Computed values

compound & symmetry & theory & result \\
\hline
monoclinic Bi4P3Te & Pm & r²SCAN+rVV10 & density 7.89 g/cm³; energy above competing phases 133 meV/atom; cohesive energy 2.83 eV/atom; states at Fermi level 0.35 per eV per atom \\
full-Heusler Rh2FeSn & Fm-3m & DFT (r2SCAN) & density 10.52 g/cm³; energy above competing phases 53 meV/atom; cohesive energy 5.03 eV/atom; states at Fermi level 0.52 per eV per atom \\
Co2CrAl & Fm-3m & DFT (r2SCAN) & density 7.19 g/cm³; energy above competing phases 74 meV/atom; cohesive energy 4.33 eV/atom; states at Fermi level 0.53 per eV per atom \\
rhombohedral Rb2BaOsO6 & R-3 & DFT (r2SCAN) & density 5.60 g/cm³; energy above competing phases 4 meV/atom; cohesive energy 4.66 eV/atom \\